Simulation summary

r2SCAN with independent particles and HSE06's gap predicts that TlLu$_{2}$AsSe$_{2}$ (No. 164) (gap: HSE06, wavelength: 589, thickness: 500) has an electronic contribution to the relative permittivity at the independent-particle level of 9.07.
r2SCAN with independent particles and HSE06's gap predicts that BaYCuSe$_{3}$ (No. 63) (gap: HSE06, wavelength: 589, thickness: 500) has an electronic contribution to the relative permittivity at the independent-particle level of 6.41.
r2SCAN+rVV10 with independent particles and HSE06's gap predicts that Lu$_{2}$CdSe$_{4}$ (No. 227) (gap: HSE06, wavelength: 589, thickness: 500) has an electronic contribution to the relative permittivity at the independent-particle level of 6.40.
r2SCAN with independent particles and HSE06's gap predicts that In2Si2O7 (C2/m) (gap: HSE06, wavelength: 589, thickness: 500) has an electronic contribution to the relative permittivity at the independent-particle level of 3.02.
r2SCAN+rVV10 with independent particles and HSE06's gap gives Pd5Cl14 (C2/m) (gap: HSE06, wavelength: 589, thickness: 500) an electronic contribution to the relative permittivity at the independent-particle level of 11.08.
r2SCAN with independent particles and HSE06's gap gives Rb$_{2}$WNF$_{5}$ (No. 107) (gap: HSE06, wavelength: 589, thickness: 500) an electronic contribution to the relative permittivity at the independent-particle level of 2.43.
r2SCAN+U with independent particles and HSE06's gap predicts that Li$_{3}$FeNbO$_{5}$ (No. 8) (gap: HSE06, wavelength: 589, thickness: 500) has an electronic contribution to the relative permittivity at the independent-particle level of 4.44.
r2SCAN with independent particles and HSE06's gap predicts that RhOF (No. 84) (gap: HSE06, wavelength: 589, thickness: 500) has an electronic contribution to the relative permittivity at the independent-particle level of 7.72.